* a-InGaZnO4 (cooling rate 3 K/ps), O atom (neighbours Ga at 1.83 Å (which has 4 O), Ga at 1.84 Å (4 O), In at 2.33 Å (4 O); 3.62 Å from the defect) at an O vacancy (charge 0; the missing O was bonded to 1 In, 1 Ga and 1 Zn; nearest metals Zn at 1.5 Å, In at 1.6 Å, Ga at 2.6 Å, Ga at 3.3 Å and In at 3.7 Å), 1 eV broadening, energy scale calibrated to ZnO's measured peak: r²SCAN with a full core hole (remark: such values missed their lab check; a learned potential made the glass) O K-edge onset energy (σ = 0.25 Mb) 532.21 eV, spectral centroid Ec of the oxygen K-edge absorption in the range 528 to 548 eV 538.75 eV, X-ray absorption peak energy Ep (O K edge, 1st of 3 peaks) 534.8 eV, photon energy of O K-edge absorption peak 2 of 3 537.8 eV, O K-edge absorption peak energy (3rd of 3 peaks) 543.3 eV